First-principles data

According to HSE06, the Hg₂SeTe(100) surface (Pmn2₁) (9.0 Å film) has an electron affinity of 4.3 eV.